First-principles data

YCoHfN3 [Pnma] was studied in DFT-r2SCAN, where its theoretical density equals 8.25 g/cc, its E$_{compound}$ − E$_{competing}$ phases equals 169 meV/atom and its cohesion energy equals 6.15 eV per atom.

O4 V2 Zn1 [I4$_{1}$/a, no. 88] was studied in r2SCAN+U, where its theoretical density equals 5.16 g/cc and its E$_{compound}$ − E$_{competing}$ phases equals -46 meV/atom. Experimentally, O4 V2 Zn1 (Fd-3m) has a density of 5100 kg/m³.

Li2V3O5 [C2/m] was studied in r2SCAN+U, where its theoretical density equals 4.54 g/cc, its E$_{compound}$ − E$_{competing}$ phases equals -9 meV/atom and its N(E$_{F}$) equals 0.07 per eV per atom.

Within r2SCAN+U, Fe2 Ni4 O11 [R3m, no. 160] is found to have a theoretical density of 4.75 g/cc and an E$_{compound}$ − E$_{competing}$ phases of 174 meV/atom.